First-principles data

Within DFT-r2SCAN, 6H-SiC(0001) covered by LaOs2 is found to have an interface energy of 1.39 J/m².
Within DFT-r2SCAN, Ge(110) covered by Ti3Au is found to have an interface energy of -0.02 J/m².
diamond(111) covered by C49-TiSi2 was studied in DFT-r2SCAN, where its interface energy equals 2.97 J/m².
Ge(001) covered by CrCo2Ga was studied in DFT-r2SCAN, where its interface energy equals 1.28 J/m².
α-Ga2O3(0001) covered by Rh3Se8 was studied in DFT-r2SCAN, where its interface energy equals 1.44 J/m².
InGaAs2(001) covered by TiC was studied in DFT-r2SCAN, where its interface energy equals 0.79 J/m².
Within DFT-r2SCAN, Si(001) covered by NiSi, with segregated Sc is found to have an interface energy of 0.97 J/m².
Si(001) covered by ReSi, with segregated Zr was studied in DFT-r2SCAN, where its interface energy equals 1.07 J/m².